{"compound": "FeCl₄", "space_group": "Cmmm, #65", "system": "neutral Fe vacancy defect, calculated in a cell of 40 atoms", "method": "r²SCAN+rVV10", "M_tot per cell [μ_B]": 8.001, "maximum atom-resolved spin moment [μ_B]": 3.425}
{"compound": "AgAlO2", "space_group": "P63/mmc", "system": "Fe substituting for Al, 1 in 8", "method": "r2SCAN", "M_tot per cell [μ_B]": 5, "maximum atom-resolved spin moment [μ_B]": 4.039}
{"compound": "Rb₂LiAsO₄", "space_group": "Cmc2₁, #36", "system": "N substituting for O (site 3 of 3), 1/24 substitution", "method": "optB88-vdW", "M_tot per cell [μ_B]": 1, "maximum atom-resolved spin moment [μ_B]": 0.734}
{"compound": "Rb₂Li₂ZrTe₄", "space_group": "C2, #5", "system": "neutral Zr-on-Li antisite (site 2 of 2), calculated in a cell of 36 atoms", "method": "vdW-DF-C09", "M_tot per cell [μ_B]": 1, "maximum atom-resolved spin moment [μ_B]": 0.384}
{"compound": "Ag₂PbMnCl₆", "space_group": "R-3, #148", "system": "neutral Cl self-interstitial, calculated in a cell of 30 atoms", "method": "LDA", "M_tot per cell [μ_B]": 14, "maximum atom-resolved spin moment [μ_B]": 4.730}
{"compound": "MnAt₂", "space_group": "C2/m, #12", "system": "neutral At vacancy defect, calculated in a cell of 36 atoms", "method": "r²SCAN+rVV10", "remark": "doubtful", "M_tot per cell [μ_B]": 0.167, "maximum atom-resolved spin moment [μ_B]": 4.626}
{"compound": "hexagonal YH₃O₃", "system": "Ba substituting for Y, 1/4 substitution", "method": "LDA", "remark": "doubtful: the moment doesn't fit the electron count, so bands are partly filled on this k-mesh", "M_tot per cell [μ_B]": 0.680, "maximum atom-resolved spin moment [μ_B]": 0.044}
{"compound": "AgBC₄N₄", "space_group": "P-43m, #215", "system": "As substituting for C, 1/16 substitution", "method": "PBEsol", "M_tot per cell [μ_B]": 1, "maximum atom-resolved spin moment [μ_B]": 0.161}
{"compound": "Al₂SiO₅", "space_group": "Pnnm, #58", "system": "Sb substituting for Si, 1/4 substitution", "method": "AM05", "M_tot per cell [μ_B]": 1}
{"compound": "tetragonal PbTiO₃", "space_group": "P4mm, #99", "system": "Sb substituting for Pb, 1/8 substitution", "method": "TM", "remark": "doubtful", "M_tot per cell [μ_B]": 0.111, "maximum atom-resolved spin moment [μ_B]": 0.018}
{"compound": "CsTaP2O8", "space_group": "C2/m", "system": "neutral P interstitial, 48-atom cell", "method": "mBEEF", "M_tot per cell [μ_B]": 1, "maximum atom-resolved spin moment [μ_B]": 0.229}
{"compound": "RaHfO3", "space_group": "Pm-3m", "system": "neutral Ra vacancy, 35-atom cell", "method": "r2SCAN", "M_tot per cell [μ_B]": 2, "maximum atom-resolved spin moment [μ_B]": 0.103}
{"compound": "Bi₆MoO₁₂", "space_group": "R-3, #148", "system": "Ge substituting for Bi, 1/18 substitution", "method": "PBEsol", "M_tot per cell [μ_B]": 1, "maximum atom-resolved spin moment [μ_B]": 0.226}
{"compound": "alpha-Cu3V2O8", "space_group": "P-1", "system": "Fe substituting for V, 1 in 4", "method": "r²SCAN+rVV10", "M_tot per cell [μ_B]": 7, "maximum atom-resolved spin moment [μ_B]": 0.979}
{"compound": "BaO₆Cl₂", "space_group": "Fdd2, #43", "system": "F substituting for O (site 2 of 3), 1/24 substitution", "method": "r²SCAN+D3(BJ)", "M_tot per cell [μ_B]": 1, "maximum atom-resolved spin moment [μ_B]": 0.235}
{"compound": "Fe₃Sn", "space_group": "P6₃/mmc, #194", "system": "Zn substituting for Sn, 1/6 substitution", "method": "HSE06", "remark": "doubtful: the cells may differ in a second way, such as a distortion that only some of them made, so their differences needn't come from the stated change", "M_tot per cell [μ_B]": 52.1, "maximum atom-resolved spin moment [μ_B]": 3.138}
{"compound": "Al₂B₄N₅As", "space_group": "R3, #146", "system": "neutral N vacancy defect (site 2 of 3), calculated in a cell of 48 atoms", "method": "TM", "M_tot per cell [μ_B]": 1, "maximum atom-resolved spin moment [μ_B]": 0.160}
{"compound": "Ba₄N₂HI", "space_group": "R-3m, #166", "system": "Se substituting for I, 1/4 substitution", "method": "r2SCAN", "M_tot per cell [μ_B]": 1, "maximum atom-resolved spin moment [μ_B]": 0.209}
{"compound": "CaLa₂RuO₆", "space_group": "P2₁/c, #14", "system": "Ag substituting for Ca, 1/4 substitution", "method": "r²SCANh", "M_tot per cell [μ_B]": 9, "maximum atom-resolved spin moment [μ_B]": 1.568}
{"compound": "Sr₃Sn₂O₇", "space_group": "Cmcm, #63", "system": "K substituting for Sr (5-fold site), 1/12 substitution", "method": "r²SCAN+D3(BJ)", "M_tot per cell [μ_B]": 1, "maximum atom-resolved spin moment [μ_B]": 0.105}
{"compound": "Cu₂InAlO₄", "space_group": "C2/m, #12", "system": "neutral Al vacancy defect, calculated in a cell of 32 atoms", "method": "r2SCAN", "M_tot per cell [μ_B]": 3, "maximum atom-resolved spin moment [μ_B]": 0.311}
{"compound": "Ba2MgB2O6", "space_group": "R-3m", "system": "Zn substituting for B, 1 in 8", "method": "r²SCAN+D3(BJ)-ATM", "M_tot per cell [μ_B]": 1, "maximum atom-resolved spin moment [μ_B]": 0.202}
{"compound": "WMo₃S₆Te₂", "space_group": "P-6m2, #187", "system": "neutral S vacancy defect (site 1 of 3), calculated in a cell of 36 atoms", "method": "r²SCAN+rVV10", "remark": "doubtful", "M_tot per cell [μ_B]": 0.296, "maximum atom-resolved spin moment [μ_B]": 0.041}
{"compound": "ZrS₃", "space_group": "P2₁/m, #11", "system": "Bi substituting for Zr, 1/8 substitution", "method": "r²SCAN+D3(BJ)", "M_tot per cell [μ_B]": 0.999, "maximum atom-resolved spin moment [μ_B]": 0.137}